First-principles data

CaPbZn (P6$_{3}$/mmc) was studied in r2SCAN, where its E$_{f}$ equals -0.45 eV per atom.